alpha-cristobalite GeO2 (P41212), (100) surface, 5.0 Å film | MACE-MPA-0+D3(BJ) (machine-learned potential) | surface energy: 0.60 J/m2
distrontium copper trioxide (Sr₂CuO₃) (Immm, #71), (001) surface, film 18.8 angstroms in thickness | PET-MAD-S 1.6 (machine-learned potential) | surface energy: 0.64 J/m2